crystal; symmetry; case; theory; remark; result
amorphous In-Ga oxide (In:Ga = 3:1); -; In atom (bonded to 6 O at 2.09 to 2.48 Å), defect-free, quenched sample 4; r2SCAN; "such values missed their lab check, which had only other elements; a learned potential made the glass; the sign means little, as η is near 1"; "¹¹⁵In quadrupolar coupling constant C_Q 280 MHz; quadrupolar asymmetry 0.98"
chlorinated α-Al2O3(0001), with 5.1 terminal Cl and 5.1 bridging OH per nm²; -; etch step *AlCl + HCl(g) → *AlCl-Cl + H (on 1 Cl) (HCl splitting its H-Cl bond), 1.37 nm² cell; r2SCAN+rVV10; not checked against measurements; "ΔE_ads prior to reaction (< 0 when bound) -0.17 eV; energy of the same dissociation (from the separated reactants to its lowest product found, which may be bonded otherwise than in the equation) -0.18 eV"
C2H5* → CH3* + CH2* on Al/Co-terminated CoAl(110); -; -; harmonic transition-state theory on RPBE//rev-vdW-DF2; -; "log10 of the forward rate constant in s⁻¹ at 200 °C 0.4; log10 of the forward rate constant in s⁻¹ at 300 °C 2.6; log10 of the forward rate constant in s⁻¹ at 400 °C 4.1; base-10 logarithm of the per-site reverse rate constant in s⁻¹ at 300 °C and unit coverages 2.7"
adsorbed F atom on Co(0001); -; -; r2SCAN+rVV10//rev-vdW-DF2; the same calculation in rev-vdW-DF2 missed its lab check; "E_ads (negative if bound) -4.57 eV; formation energy w.r.t. HF(g) + H2(g) -0.90 eV"
bare anatase TiO2(101); -; ordered monolayer of the amine C18H39N (R-NH2 → RNH2*, R = octadecyl), 2.58 molecules per nm², 1 per cell; rev-vdW-DF2; not checked against measurements; "ΔE_rxn per molecule (vs uncoated surface + gas, negative if favourable) -2.67 eV; reaction energy per unit area relative to the uncoated surface and gas-phase molecules (negative = favorable) -6.9 eV/nm²"
gas-phase dissociative ionization e⁻ + SiF(NMe2) → SiF⁺ + NMe2 + 2 e⁻; -; -; CCSD(T)//ωB97X-D3(BJ); not checked against measurements; thermochemical threshold Eth(0 K) 11.58 eV
amorphous HfO2 with 6.7 OH per nm²; -; reaction SiPh(OMe)3 → SiPh(OMe)2* + OMe* (SiPh(OMe)3 = trimethoxy(phenyl)silane), 1.19 nm² cell; r2SCAN+rVV10; "one patch of a glass that a learned potential made; other bonds change too"; "atoms-in-molecules (AIM) charge of the reacting Hf atom at the transition state 2.72 e; atoms-in-molecules (AIM) charge of the reacting Si atom at the transition state 3.24 e"
gaseous GaH2Me⁺; -; doublet, cation of: dihydrido(methyl)gallium; ωB97X-D3(BJ); -; "center–ligand internuclear distance R(Ga–H) 1.530 Å; r(Ga-C) 2.337 Å; C-Ga-H bond angle 101 degrees; θ(H–Ga–H) 159 degrees"
Ti(CH3CH(CH3)OH)(CH3CH(CH3)O)(NH) adsorbed on N/Ti-terminated TiN(100); -; -; rev-vdW-DF2; some starts fell apart, so it may be short-lived; "q_Bader(ads) -0.21 e; adsorption-induced work function change at a coverage of one adsorbate per 1.34 nm² -0.42 eV; highest harmonic wavenumber of the adsorbate 3419 cm^-1"
OH-terminated a-WO3 (4.1 OH/nm²) as a model for tungsten native oxide; -; "reaction [C4H12NSi]H* + Ru(EtCp)2 → [C4H12NSi]Ru(EtCp)* + EtCpH (Ru(EtCp)2 = bis(ethylcyclopentadienyl)ruthenium) at a full inhibitor layer of bis(dimethylamino)dimethylsilane (bound by SiMe2(NMe2)2 + 2 H* → SiC4H13N* + C2H7N; 2.0 per nm²), simulation cell cross-section 1.46 nm²"; rev-vdW-DF2//r2SCAN+rVV10; "not checked against measurements; a structure isn't fully relaxed; from a constrained structure, not a true saddle; one patch of a glass that a learned potential made"; "apparent barrier (transition state vs. separated reactants) 3.99 eV; ETS − EIS, with the adsorbed state as initial state (IS) 4.69 eV"
quartz (SiO2); P3_221; oxygen–silicon divacancy (Vac_O–Vac_Si), net spin moment: 1 μB for charge +1, 0 μB for charge 0; HISS; "one charge is never the lowest (negative U); such values missed their lab check"; "reorganization energy in charge state +1, from the optimized geometry of charge state 0 1.94 eV; Huang-Rhys parameter for charge state +1, from the relaxed geometry of charge state 0 51; effective vibrational energy ħΩ of the charge +1 state along the +1/0 configuration coordinate 33 meV; reorganization energy in charge state 0, from the optimized geometry of charge state +1 2.25 eV; Huang-Rhys parameter for charge state 0, from the relaxed geometry of charge state +1 52; effective vibrational energy ħΩ of the charge 0 state along the +1/0 configuration coordinate 39 meV"
surface step MoO2Cl2* + H* → MoO2Cl* + HCl* on an Mo(110) slab carrying 5.3 preadsorbed H atoms per nm²; -; cell cross-section 1.12 nm^2; RPBE//rev-vdW-DF2; "it may split as it lands; only an estimate, as no saddle converged"; activation energy relative to the separately adsorbed reactants 2.79 eV